Computed values

| formula | symmetry | system | functional | average volume per atom [Å³ per atom] |
|---|---|---|---|---|
| Rh4Ni | Immm | - | r²SCAN | 13.1 |
| ordered InAs₀.₈Sb₀.₂ | I-4m2 | under uniaxial strain of +1.6% in the [001] direction | GFN1-xTB (tight binding) | 29.5 |
| YAsTe | P4/nmm | - | AM05 | 24.3 |
| RaRbF₆ | Pm-3 | under uniaxial strain of +1% in the [001] direction | GGA-PBEsol | 17.4 |
| HgCd₂Se₃ | Cc | - | HSE06 | 29.2 |
| AgCuMgSnTe4 | I-4 | +1% uniaxial strain along [001] | MACE-MPA-0 (machine-learned potential) | 32.7 |
| ScZrRhCu | F-43m | +0.75% biaxial strain in the (001) plane | r²SCAN | 17.3 |
| Tl2SBr6 | Fm-3m | - | optPBE-vdW | 31.4 |
| SnGe2N4 | Imma | +0.5% biaxial strain in the (010) plane | PET-OMat-S (machine-learned potential) | 11.5 |
| HfZrMoZn | P4mm | - | SevenNet-0 (machine-learned potential) | 19.0 |
| Cu₃Au₅ | P4/mmm | - | PET-OMAD-S (machine-learned potential) | 14.9 |
| Cs2SnS2O8 | R-3m | - | LDA | 15.3 |
| AuK₂Cl₄ | P4/mmm | - | MS-PBEl | 32.9 |
| B₂AsP | Cm | - | GGA-PBEsol | 12.5 |
| NbCaNO₂ | I4cm | - | r²SCAN | 12.4 |
| Na₂SnF₆ (sodium hexafluorostannate(IV)) | P-31m | - | GGA-PBEsol | 13.8 |